Computed values

BaSiF6 (space group R-3m), +2% uniaxial strain along [0001] by r2SCAN meta-GGA → minimum optical phonon frequency ω$_{min}$ at the Γ point (imaginary modes negative) -27.91 cm-1
CuMg (space group P4/mmm), on the lattice of MgNi by r2SCAN+SOC → calculated band gap 0.00 eV
CoNi3Al2 (space group P2/m) by r2SCAN meta-GGA (remark: doubtful) → cell volume per atom 11.4 Å³ per atom
Al$_4$InP$_4$Sb (space group R3m), -1.5% uniaxial strain along [11-20] by r2SCAN meta-GGA → calculated lowest direct bandgap 1.064 eV
InV$_2$ (space group I4/mmm), +3% uniaxial strain along [001], other dimensions held by r2SCAN meta-GGA → phonon-limited in-plane resistivity ρ$_{ab}$ at room temperature 12.66 μΩ·cm, c-axis ρ$_e$-ph at room temperature 86.26 μΩ·cm, EPC constant λ 0.286, electronic mean free path ℓ at room temperature 7.132 nm
ordered PbSe$_{0.8}$Te$_{0.2}$ (space group R-3m) by DFT (PBEsol) → C33 73.73 GPa, C44 47.34 GPa, Voigt-Reuss-Hill Poisson ratio ν$_{VRH}$ 0.261, longitudinal sound speed in the polycrystalline material 3.298 km s⁻¹, S-wave velocity of the polycrystalline material 1.877 km s⁻¹, Debye temperature (elastic) 201.4 K
ordered Sn$_{0.25}$Si$_{0.75}$ (space group R-3m) by MACE-MPA-0 (machine-learned potential) (remark: without LO-TO splitting) → highest phonon wavenumber at q = 0 (without LO–TO splitting) 427 cm-1
Mo$_3$TaW$_2$ (space group P4mm) by EAM (force field) → cell volume per atom 16.1 Å³ per atom
HgZn3S2Se2 (space group Pm), +2% uniaxial strain along [100] by HSE06 hybrid DFT → calculated lowest direct bandgap 1.732 eV, energy difference ΔE with respect to the unstrained lattice 2.840 meV/atom, uniaxial stress (+ tensile, − compressive) 1.987 GPa
BaLi$_3$ (space group Pmmm) by MS-PBEl → DOS within ~0.2 eV of E$_F$ 0.684 states/eV per atom, average electron speed at the Fermi level 4.006 10⁵ m/s
NbPt$_2$ (space group Immm), +4.5% shear strain between [100] and [001] by DFT (PBEsol) (remark: without LO-TO splitting) → highest phonon wavenumber at q = 0 (without LO–TO splitting) 200 cm-1
Ag$_4$Al$_3$GaZr$_4$ (space group Imm2) by DFT (PBEsol) (remark: doubtful: it relaxed to a cell whose proportions differ from the given one's by over 8%) → cell volume per atom 18.1 Å³ per atom